First-principles data

Q: What does hybrid DFT (HSE06) give for the Nb_Zr–Ge_Zr pair in baddeleyite (ZrO2) (charge -2, spin 1/2, about C1 symmetry, nucleus: Nb with 7 O at 2.00 to 2.28 Å, part of the defect and with the most spin) (remark: transition-metal guests' couplings missed their lab check; much of the isotropic part may be the PAW potential's error; the PAW potential put a test molecule's isotropic part far off; the orbital term is left out, and may be large)?
A: The ⁹³Nb isotropic hyperfine coupling constant is -255 MHz.

Task: estimate the PBEsol on HSE06 geometries result for the Nb_Hf–Mg_Hf pair in monoclinic HfO2 in P21/c (charge -2, spin 1/2, about C1 symmetry, nucleus: Nb with 7 O at 1.92 to 2.31 Å, part of the defect and with the most spin) (remark: transition-metal guests' couplings missed their lab check; much of the isotropic part may be the PAW potential's error; the PAW potential put a test molecule's isotropic part far off; the orbital term is left out, and may be large).
Answer: ⁹³Nb isotropic hyperfine coupling constant -131 MHz